We ran r2SCAN on Ni2Er5Te2 in Cmcm and found that its interband ε2 (0.5 eV) is 50, its interband ε2 (0.75 eV) is 26, its interband ε2 (1 eV) is 23, its interband ε2 (1.25 eV) is 19, its interband ε2 (1.5 eV) is 15 and its interband ε2 (2 eV) is 11.

When SnZnNb14 in P4/mmm is calculated with r2SCAN, the interband ε2 (3 eV) is 19 and the interband ε2 (5 eV) is 15.